First-principles data

DD-PBE0 on HSE06 geometries gives a nitrogen dopant on an oxygen site in alpha-quartz silica (P3₂21, no. 154) (0 charge state, S = 1/2, symmetry close to C1) a total nitrogen spin population of 0.90 electrons, a total oxygen spin population of 0.08 electrons and a total silicon spin population of 0.02 electrons.

HSE06 gives an yttrium dopant on a silicon site in beta-silicon nitride (q = 0, S = 1/2, approximate Cs symmetry) a total nitrogen spin population of 1.00 electrons, a total silicon spin population of 0.00 electrons and a total yttrium spin population of -0.01 electrons.

HSE06 predicts that a nitrogen–tin defect pair (N_Si–Sn_Si) in diamond cubic silicon (Fd3̄m, no. 227) (S = 1/2 center, net charge 0, symmetry ~C3v) has a total nitrogen spin population of 0.12 electrons, a total silicon spin population of 0.52 electrons and a total tin spin population of 0.36 electrons.

r²SCAN on HSE06 geometries predicts that N on O's site in wurtzite ZnO (P63mc) (charge +1, spin 1, about C1 symmetry) (remark: this charge is never the stable one) has a total nitrogen spin population of 1.21 electrons, a total oxygen spin population of 0.55 electrons and a total zinc spin population of 0.24 electrons.

PBEsol on HSE06 geometries gives a vacant silicon site in sinoite (disilicon dinitride oxide) (-3 charge state, S = 1/2, symmetry close to C1) a total nitrogen spin population of 0.93 electrons, a total oxygen spin population of 0.02 electrons and a total silicon spin population of 0.05 electrons.

HSE06 gives interstitial N in monoclinic ZrO2 (P21/c) (charge 0, spin 1/2, about C1 symmetry) (remark: this charge is never the stable one) a total nitrogen spin population of 0.70 electrons, a total oxygen spin population of 0.31 electrons and a total zirconium spin population of -0.01 electrons.

r²SCAN on HSE06 geometries gives N on O's site in cubic Y2O3 (Ia-3) (charge +2, spin 1/2, about C1 symmetry) a total nitrogen spin population of 0.69 electrons, a total oxygen spin population of 0.27 electrons and a total yttrium spin population of 0.04 electrons.

r²SCAN on HSE06 geometries predicts that a nitrogen dopant on an oxygen site in rutile tin dioxide (P4₂/mnm, no. 136) (q = +3, S = 1, approximate C1 symmetry) (remark: this charge is never the stable one) has a total nitrogen spin population of 1.22 electrons, a total oxygen spin population of 0.73 electrons and a total tin spin population of 0.05 electrons.